monoclinic hafnium dioxide, Si replacing Hf neighboring W replacing Hf (Si_Hf–W_Hf), net magnetization 2 μB (q = -2), 1 μB (q = -3), metastable geometry for q = -2 | DD-r2SCAN (remark: the pair isn't bound at some charges; such values missed their lab check) | vertical photoionisation energy for electron release from charge state -3 1.49 eV
β-trisilicon tetranitride, O at an interstitial site neighboring O at an interstitial site (O_i–O_i), net magnetization 0 μB (q = -2), 1 μB (q = -3), metastable geometry for q = -2 | HISS (remark: a lower electronic state was found; one charge is never the lowest (negative U); the pair isn't bound at some charges; such values missed their lab check) | vertical photoionisation energy for electron release from charge state -3 5.68 eV | vertical PL energy, valence band hole captured by the defect at q = -3 0.94 eV
hafnium zirconate (HfZrO4) (No. 7), Rh replacing Hf (Rh_Hf), net magnetization 1 μB (q = -4), 0 μB (q = -5), metastable geometry for q = -4 | DD-r2SCAN (remark: it has rearranged away from the named sites; one charge is never the lowest (negative U); such values missed their lab check) | vertical photoionisation energy for electron release from charge state -5 2.47 eV
rutile titania (No. 136), Pt replacing Ti (Pt_Ti), spin magnetic moments of 2 and 1 μB in charge states +2 and +1, respectively | DFT-r2SCAN (remark: the spin is unsure; depends on the cell's size; the host also self-traps holes; such energies were too low in their lab check) | vertical photoionisation energy for hole release from charge state +2 0.63 eV
monoclinic zirconium oxide (No. 14), N replacing O (N_O), O site surrounded by 3 Zr atoms averaging 2.09 Å away, m_tot(q = +3) = 0 μB, m_tot(q = +2) = 1 μB, q = +3 not in its ground-state configuration | HISS (remark: one charge is never the lowest (negative U); a lower electronic state was found; the host also self-traps holes; such values missed their lab check) | vertical photoionisation energy for hole release from charge state +3 2.59 eV
diamond cubic elemental silicon (No. 227), Si self-interstitial (Si_i), spin magnetic moments of 0 and 1 μB in charge states +2 and +1, respectively | DFT-HSE06 (remark: one charge is never the lowest (negative U); such energies were too low in their lab check) | vertical photoionisation energy for electron release from charge state +1 0.80 eV | vertical PL energy, valence band hole captured by the defect at q = +1 0.33 eV
alpha-aluminium oxide, Ni at an interstitial site (Ni_i), spin magnetic moments of 0 and 1 μB in charge states 0 and -1, respectively | DFT-r2SCAN (remark: one charge is never the lowest (negative U); such energies were too low in their lab check) | vertical photoionisation energy for electron release from charge state -1 1.71 eV | vertical PL energy, valence band hole captured by the defect at q = -1 5.44 eV
hexagonal lanthanum(III) oxide (No. 164), Sr replacing La (Sr_La), spin magnetic moments of 2 and 1 μB in charge states +1 and 0, respectively | DFT-HSE06 (remark: the same atoms are lower as another defect; the host also self-traps holes; such energies were too low in their lab check) | vertical photoionisation energy for hole release from charge state +1 1.49 eV
wurtzite ZnO (P63mc), Ag on Zn's site next to a vacancy of Zn, net spin 1 μB at charge -2 and 0 μB at charge -3 | DD-r2SCAN (remark: the pair isn't bound at some charges; such values missed their lab check) | vertical photoionisation energy for electron release from charge state -3 1.73 eV | vertical PL energy, valence band hole captured by the defect at q = -3 1.62 eV
w-aluminium nitride, Be replacing Al neighboring a N monovacancy (Be_Al–V_N), spin magnetic moments of 0 and 1 μB in charge states 0 and -1, respectively | DFT-r2SCAN (remark: such energies were too low in their lab check) | vertical photoionisation energy for electron release from charge state -1 1.25 eV | vertical PL energy, valence band hole captured by the defect at q = -1 3.65 eV
diamond-cubic germanium, P substitutional neighboring a Sb substitutional (P_Ge–Sb_Ge), spin magnetic moments of 0 and 1 μB in charge states +2 and +1, respectively | DFT-HSE06 (remark: one charge is never the lowest (negative U); the pair isn't bound at some charges; such energies were too low in their lab check) | vertical photoionisation energy for electron release from charge state +1 0.57 eV | vertical PL energy, valence band hole captured by the defect at q = +1 0.22 eV
2H-WS2 (P63/mmc), interstitial H, net spin 0 μB at charge +1 and 1 μB at charge 0, in a metastable form at charge +1 | DFT-HSE06 (remark: such energies were too low in their lab check) | vertical photoionisation energy for electron release from charge state 0 1.26 eV | vertical PL energy, valence band hole captured by the defect at q = 0 0.26 eV
C-type yttrium(III) oxide, Cu replacing Y (Cu_Y), Y site in a shell of 6 O, mean radius 2.28 Å, charge states +2 and +1 with net moments of 2 μB and 1 μB respectively | DD-r2SCAN (remark: the same atoms are lower as another defect; the host also self-traps holes; such values missed their lab check) | vertical photoionisation energy for hole release from charge state +2 2.48 eV